DFT results

InGaZnO4 in a low-density amorphous state at 4.75 g/cm³, In atom (neighbours O at 2.10, 2.14, 2.27 and 2.44 Å; H at 1.78 Å; nearest metal Ga at 3.27 Å; 1.78 Å from the defect) at an O vacancy holding one H (charge -1; as H on metal; the missing O was bonded to 3 In; nearest metals In at 2.0 Å, In at 2.6 Å, In at 2.9 Å, Zn at 3.1 Å and In at 3.6 Å) / LAK on r2SCAN geometries (remark: such values missed their lab check, which had only other elements; a learned potential made the glass; metals trap two of the electrons, and in HSE06 such forms are almost never as stable as charge +1; the sign means little, as η is near 1) / quadrupole coupling C_Q of ¹¹⁵In: -318 MHz / field-gradient asymmetry η: 1